First-principles data

We ran LAK ΔSCF on r2SCAN geometries on an In atom (with a share of the trapped electrons; neighbours O at 2.11, 2.12, 2.25 and 2.26 Å; nearest metal Ga at 2.67 Å; 3.15 Å from the defect) at interstitial H (charge -1; as a hydroxyl; nearest metals Ga at 2.3 Å, Ga at 2.5 Å, In at 2.5 Å, In at 3.2 Å and In at 3.2 Å) in In-Ga-O in the amorphous phase (In:Ga at. ratio 1:1) (remark: not checked against measurements; a learned potential made the glass; metals trap two of the electrons, and in HSE06 such forms are almost never as stable as charge +1; includes a lasting rearrangement of the glass; without the cell's charged background, about 0.2 eV higher per unit of positive charge) and found that its In 3d binding energy relative to the average for indium in the defect-free film is -0.54 eV.
We ran rev-vdW-DF2 on r2SCAN+rVV10 geometries on the reaction Si-Si + H2 → Si-H + H-Si of one molecule with one Si-Si bond in a-SiO_x with x = 1.75 (simulation cell: Si40O70) (attack on Si bonded to 3 O and 1 Si at one representative 2.35 Å bond, displacing Si bonded to 3 O and 1 Si at 105°, 112° and 116° to the breaking bond) (remark: the same calculation in r2SCAN+rVV10 missed its lab check on reaction energies; the glass is a bond-switching model) and found that its reaction energy ΔE referenced to the isolated molecule and the bare glass, negative if favorable is 0.28 eV.